Compound  System  Method  Remark  Stiffness coefficient C44 [GPa]  Stiffness coefficient C55 [GPa]  Stiffness coefficient C66 [GPa]
polar orthorhombic (Pca21) Hf₀.₅Zr₀.₅O₂ with Y on 3.12% of the cation sites and Ta on 3.12% of the cation sites  unstressed, one Hf₁₅Zr₁₅YTaO₆₄ special quasi-random structure, single-domain, long axis labelled 1, positive 3 along the polarization relative to the fluorite parent phase  r2SCAN  not checked against measurements  90  86  127